DFT results

We ran LDA on monoclinic Ca2Ag7AuP4 (space group Pm) (biaxially strained by +2.4% in the (001) plane, cell otherwise fixed) and found that its density of states within about 0.4 eV of the Fermi energy is 0.182 states/eV per atom. We ran MACE-MPA-0 (machine-learned potential) on tetragonal CoCu3Al2 (space group P4mm) and found that its C44 is 101.6 GPa and its VRH Poisson's ratio is 0.344.